First-principles data

When surface-bound SiClCH3 on (210)-oriented HfSi (silicon termination, axial lengths b < c < a) is calculated with rev-vdW-DF2 (remark: this method missed its lab check; some starts fell apart, so it may be short-lived), the formation energy (against CH4(g), SiH4(g), HCl(g) and H2(g)) is -1.66 eV.
We ran hybrid DFT (HSE06) on an O vacancy near where Al2O3 meets the cation-terminated (001) face of In0.5Ga0.5As (5.8 Å into the amorphous Al2O3 from interface 2, the lower cation-terminated (001) face of In0.5Ga0.5As against Al2O3, at a site bonded to 3 Al, Fermi level at the VBM of In0.5Ga0.5As, against O2 molecules) (remark: one site in one model; a nearby site is lower; a lower state of another sort isn't counted; not converged with the cell's size; a lower structure may be missing; not checked against measurements) and found that its formation energy (charge +2) is 5.18 eV.
We ran RPBE//rev-vdW-DF2 on atomic Si adsorbed on Si-terminated TaSi2(10-12) (remark: the same calculation in rev-vdW-DF2 missed its lab check) and found that its formation energy (against SiH4(g) and H2(g)) is -0.15 eV.
We ran optB88-vdW//rev-vdW-DF2 on Ta(NH3)F2* on the N-terminated ε-TaN(10-11) surface (remark: the same calculation in rev-vdW-DF2 missed its lab check) and found that its formation energy (against Ta(s), HF(g), NH3(g) and H2(g)) is -5.16 eV.
We ran optB88-vdW//rev-vdW-DF2 on cyclic surface species [C(C(CH2)2)CCHC(CH3)CHCH] on Ru(10-15) (remark: the same calculation in rev-vdW-DF2 missed its lab check) and found that its formation energy (against CH4(g) and H2(g)) is 7.00 eV.
We ran DFT (r2SCAN) on O interstitial defect in amorphous InGaZnO4, cooling rate = 3 K/ps (peroxide configuration when the defect charge is 0, one O coordinated by Zn (2.05 Å) and two In (2.24, 2.26 Å), the other by two In (2.13, 2.17 Å), Fermi energy at the conduction band edge, relative to ½O2) (remark: a learned potential made the glass; not checked against measurements, and a related check on crystals missed; one site in one model; includes a lasting rearrangement of the glass) and found that its formation energy (charge -2) is -0.73 eV.
We ran DFT (r2SCAN) on interstitial O in amorphous In-Ga-Zn oxide (In:Ga:Zn = 4:1:1) (at a site where it rests at charge 0 as a peroxide ion, with O bonded to Zn at 2.01 Å, In at 2.21 Å, In at 2.65 Å, and O bonded to In at 2.20 Å, In at 2.26 Å, Fermi level at the conduction band minimum, against ½O2) (remark: a learned potential made the glass; not checked against measurements, and a related check on crystals missed; one site in one model; includes a lasting rearrangement of the glass) and found that its formation energy (charge 0) is 0.10 eV.
We ran DFT (r2SCAN) on H_i near the interfaces of the HfO2/SiO2/Si(110) stack (1.7 Å into the amorphous SiO2 from interface 4, the lower (110) face of Si against SiO2, bonded to 1 O at charge +1, bonded to 2 Hf at charge -1, Fermi level at the VBM of Si, against H2 molecules) (remark: one site in one model; the H stays a proton, with its electrons on the stack's own atoms; a charge may be bound only by the small cell; not checked against measurements) and found that its formation energy (charge 0) is 1.89 eV.